First-principles data

tetragonal Au2 Si1 Te4 Zn1 (I-4) | TASK | theoretical E<sub>g</sub>^dir 0.520 eV